Simulation summary

Task: estimate the GGA-PBEsol result for rhombohedral Ta4C3 [R-3m] (lattice fixed to that of Hf4C3).
Answer: average DOS within approximately ±0.2 eV of the Fermi level 0.283 states/eV per atom, Hill-averaged shear modulus G_H 122.6 GPa, E_Hill 287.1 GPa, single-crystal elastic constant C11 353.6 GPa, single-crystal elastic constant C12 66.95 GPa and single-crystal elastic constant C13 51.39 GPa

Q: What does GGA-PBEsol give for orthorhombic Sn4InBa [Immm]?
A: The enthalpy of formation is -0.36 eV per atom.